DFT results

r2SCAN+rVV10 predicts that Sr<sub>2</sub>Ni<sub>2</sub>Si (R-3m, #166) has a Sr-site V<sub>zz</sub> of -5.35 ×10²¹ V/m², a Sr-site field-gradient asymmetry parameter of 0.00, an abs(C<sub>Q</sub>) for Sr of 39.4 MHz, a highest ν<sub>NQR</sub>(Sr) of 6.57 MHz, a Ni-site V<sub>zz</sub> of 4.46 ×10²¹ V/m² and a Ni-site field-gradient asymmetry parameter of 0.00. r2SCAN+rVV10 predicts that C<sub>11</sub>H<sub>11</sub>I<sub>2</sub>N<sub>5</sub>O<sub>4</sub> (C2/c, #15) has an I-site V<sub>zz</sub> of 176 ×10²¹ V/m², an I-site field-gradient asymmetry parameter of 0.03, an abs(C<sub>Q</sub>) for I of 2921 MHz and a highest ν<sub>NQR</sub>(I) of 876 MHz. r2SCAN predicts that Y2Ni3IrGa4 (P-4m2) has an Y-site V<sub>zz</sub> of 1.47 ×10²¹ V/m² and an Y-site field-gradient asymmetry parameter of 0.87. r2SCAN+U predicts that Na<sub>2</sub>NiRhF<sub>8</sub> (Cmmm, #65) has a Na-site V<sub>zz</sub> of 0.94 ×10²¹ V/m², a Na-site field-gradient asymmetry parameter of 0.78, an abs(C<sub>Q</sub>) for Na of 2.37 MHz, a highest ν<sub>NQR</sub>(Na) of 1.30 MHz, a Ni-site V<sub>zz</sub> of -14.1 ×10²¹ V/m² and a Ni-site field-gradient asymmetry parameter of 0.07.